DFT-LDA predicts that Ir<sub>7</sub>RhNi<sub>2</sub> [P3m1] (+3% uniaxial strain parallel to [0001]) has a calculated band gap E<sub>g</sub> of 0.00 eV.
PBEsol+SOC gives NbCo<sub>5</sub> [Cmmm] (ferromagnetic (100) planes stacked antiferromagnetically) a calculated band gap E<sub>g</sub> of 0.00 eV.
HLE17 predicts that SO2Cl2 [Fdd2] (at 2 GPa) has a calculated band gap E<sub>g</sub> of 4.48 eV.
rSCAN predicts that TaMnC [P-62m] has a calculated band gap E<sub>g</sub> of 0.00 eV.